Computed values

With LDA, we obtain for a Fe(Ga) center (site 2 of 3) in monoclinic InGa3AlAs5 (Cm) (on 1 of 9 sublattice sites) (remark: doubtful: the moment doesn't fit the electron count, so bands are partly filled on this k-mesh) a total spin moment per cell of 3.408 μB and a maximum local spin moment of 2.715 μB.

Calculations on a F(O) center in hexagonal YAuO2 (P6_3/mmc) (-1.5% biaxial strain in the (0001) plane, 1/16 doping) with PBEsol (remark: doubtful: the moment doesn't fit the electron count, so bands are partly filled on this k-mesh) yield a total spin moment per cell of 0.893 μB and a maximum local spin moment of 0.158 μB.

With PBE, we obtain for a Ga(Zn) center in zincblende zinc monosulfide (F-43m) (on 1 of 16 sublattice sites) a total spin moment per cell of 0.926 μB and a maximum local spin moment of 0.209 μB.

Calculations on a neutral V(Hf) center (site 1 of 3) in triclinic ordered Hf0.75Zr0.25O2 (P1) (simulation box of 24 atoms) with PBE (remark: doubtful) yield a total spin moment per cell of 4 μB and a maximum local spin moment of 0.725 μB.